Computed values

cubic InP [F-43m], P vacancy at the P-core 30° Shockley partial, Burgers vector 1/6⟨112⟩, line along ⟨110⟩, glide plane (111), core structure: glide set, with its core atoms paired along the line, one defect per 16.7 Å of line
functional: r²SCAN
separation between the most favourable binding site and the centre of the dislocation core in charge state -1: 0.6 Å
excess Voronoi volume of its most stable site in the clean dislocation core, for charge state -1: -4.3 %

cubic Ir [Fm-3m], interstitial S at the 60° dislocation with Burgers vector b = 1/2⟨110⟩, dislocation with b = 1/2⟨110⟩ lying along ⟨110⟩ in the (111) slip plane, defect–image distance 8.1 Å along the line
functional: PBEsol
core-centre distance of the minimum-energy site: 3.2 Å